DFT results

r2SCAN meta-GGA gives an H-occupied O vacancy in amorphous In-Ga oxide with In:Ga = 2:1 (remark: a learned potential made the glass; not checked against measurements; in r2SCAN it would probably ionise first at some sites) a std. dev. over sites of the lowest single-hop barrier, H from metal to hydroxyl, charge +1 of 0.38 eV.

r2SCAN meta-GGA gives an ordered alloy with Bi substituting for 1 of 16 W atoms in tungsten [#229] (charge-neutral W₁₅Bi cell with Pm-3m symmetry, uniaxial tensile loading along [100], all other stress components relaxed to zero) a volume strain ε_V in tension at ε = 15% of 4.1 %, a volume strain ε_V in tension at ε = 17.5% of 4.4 % and a volume strain ε_V in tension at ε = 20% of 4.2 %.

DD-PBE0 on HSE06 geometries predicts that the La(Hf)–N(O) pair in baddeleyite-type hafnium oxide (charge -1, spin 1/2, on the O site with 4 Hf at a mean 2.20 Å, about C1 symmetry, nucleus: O with 2 Hf at 1.97 to 2.05 Å and 1 La at 2.23 Å, 4.45 Å from the atom with the most spin) (remark: this charge is never the stable one) has a ¹⁷O Fermi contact term of -8.24 MHz, an anisotropic ¹⁷O hyperfine coupling constant b (A∥ = a + 2b) of -3.06 MHz, a ¹⁷O quadrupole coupling constant of 1.51 MHz and an atomic spin population (Voronoi partitioning) of 0.017 electrons.

r²SCAN-D4/SMD//B3LYP-D4 gives the aqueous oxidation of the Si-B bond of SiH2(OH)-BH3⁻ (a cluster model of boron-doped silicon) by peracetic acid with HF (3 further explicit waters, etchant at 1 mol/L, its parts already together, one-step oxidation) (remark: this method missed its lab check) a free energy of the pre-reaction complex with respect to the isolated reactants at 25 °C of 8.8 kJ/mol, a ΔG_TS vs. isolated reactants (Si–O + B–O formation, Si–B + O–O scission, T = 25 °C) of 44.6 kJ/mol and a free energy of the product complex with respect to the isolated reactants at 25 °C of -468.8 kJ/mol.

rev-vdW-DF2 gives the band of the rock of CH3 bonded to Si (the 3rd highest in wavenumber of 3 such; one mode per cell) at the reacting site after the step O-H* + SiMe3(NMe2) → O-SiMe3* + HNMe2 on dried amorphous SiO₂ surface exposing strained silicon atoms and bearing 1.4 free OH groups per square nanometer (A_cell = 1.5 nm²) (remark: such values missed their lab check in r2SCAN+rVV10; one small patch, and a learned potential made the glass; the product may have lower forms) a harmonic vibrational frequency of 662 cm^-1.

r²SCAN on r²SCAN+rVV10 geometries predicts that a surface As atom (bonded to 2 Ga, and to O of the adsorbate; 1.3 Å above the adsorbate-free surface's top heavy atom) beside intact adsorbed O3 on bare, unpassivated (110) GaAs (coverage 0.74 × 10¹⁴ cm⁻²) (remark: at best metastable, as a reacted form is lower; a bond of the surface opens) has a Q_Bader of As (ground state) of 0.16 e and a Bader charge on As in the core-hole state, including the charge of the hole of 0.11 e.

r2SCAN meta-GGA predicts that F diffusion in the Σ9 symmetric tilt grain boundary of fcc Ir with (221) boundary plane and [11̄0] tilt axis (remark: this method missed its lab check) has a migration energy of the substitutional fluorine–iridium vacancy complex along [11̄0] of 1.72 eV, a migration energy of the substitutional fluorine–iridium vacancy complex along [114̄] of 2.28 eV, an activation energy for migration of interstitial F along [11̄0] of 0.16 eV and an activation energy for migration of interstitial F along [114̄] of 2.85 eV.

DD-PBE0 on r²SCAN geometries predicts that Cr interstitial in hydrogenated amorphous silicon nitride (a-SiN:H, 20 at.% H) (q = +1, E_F = E_g/2 above the VBM, average of the lowest-energy sites of all cells) (remark: not checked against measurements; the glass is a bond-switching model; the guest binds to a flaw of the glass in some cells) has a solution energy with a gas-phase Cr atom as reference of -1.76 eV.